Q: What does r²SCAN give for the Σ29 (423)[11-2] symmetric tilt grain boundary in bcc Mo (remark: not checked against measurements)?
A: The work of separation, W_sep is 4.52 J/m².

Q: What does r2SCAN-D4//ωB97X-D3(BJ) give for the capture of a free electron by vapor-phase Fe(CO)2(NO) with dissociation to Fe(CO)2⁻ + NO (remark: not checked against measurements; a ground state's spin is unsure)?
A: The thermodynamic threshold (T = 0 K) is 1.77 eV.

Q: What does RPBE//rev-vdW-DF2 give for chd adsorbed on Al-terminated RuAl(100) (chd: 1,3-cyclohexadiene) (remark: the same calculation in rev-vdW-DF2 missed its lab check on binding energies)?
A: The harmonic ΔG_ads at 200 °C, 10 Pa is 0.65 eV, the harmonic ΔG_ads at 300 °C, 10 Pa is 0.94 eV and the harmonic ΔG_ads at 400 °C, 10 Pa is 1.22 eV.

Q: What does a collision-limit estimate on PBE0-D3(BJ) give for the gas-phase reaction GeF2 → GeF + F (remark: not checked against measurements)?
A: The upper limit of log10 k∞ (k∞ in s⁻¹) at 200 °C is -42.8, the upper limit of log10 k∞ (k∞ in s⁻¹) at 300 °C is -32.5 and the upper limit of log10 k∞ (k∞ in s⁻¹) at 400 °C is -25.2.

Task: estimate the rev-vdW-DF2 result for Al(N(CH3)2)3I* → Al(N(CH3)2)3* + I* on the Al-terminated θ-CuAl2(001) surface (remark: this method missed its lab check).
Answer: Ea from the adsorbed reactant 0.82 eV

Q: What does HSE06-D3//r2SCAN+rVV10 give for PhSH adsorbed on bare α-MoO3(010) (adsorbed without dissociation, 0.77/nm²) (remark: not checked against measurements; the gap nearly closes, so it's sensitive to the cell and method)?
A: The Ead (negative values indicate attraction to the surface) is -0.49 eV.

Q: What does PBEsol on HSE06 geometries give for the point defect Zn_Si in N2 O1 Si2 (space group Cmc2_1) (charge -1, spin 1/2, about C1 symmetry, nucleus: Si with 1 O at 1.62 Å and 3 N at 1.71 to 1.73 Å, 1.73 Å from the atom with the most spin, the higher in isotropic coupling's size of 2 such) (remark: the isotropic part lacks core polarization)?
A: The isotropic hyperfine constant a(²⁹Si) is 20.7 MHz and the anisotropic ²⁹Si hyperfine constant b (A∥ = a + 2b) is -0.17 MHz.

Q: What does ωB97M-V//ωB97X-D3(BJ) give for the gas-phase electron-impact dissociative ionization W(CO)4(PH3) + e⁻ → PH3⁺ + W(CO)4 + 2e⁻ (remark: not checked against measurements)?
A: The thermodynamic threshold (T = 0 K) is 11.41 eV.